DFT results

compound  case  functional  EA [eV]
CdMgCl4  sheet  DFT (LDA)  4.4